TASK predicts that an O vacancy defect near the interface of an amorphous Al2O3 film with a β-Ga2O3(-201) substrate (0.7 Å into the amorphous Al2O3 from interface 2, at a site bonded to 2 Al + 2 Ga) (remark: one site in one model; a lower structure may be missing; the same calculation in HSE06 missed its lab check) has a Hubbard U of the defect level, U_eff, with q = +1 as the middle charge state of -0.19 eV.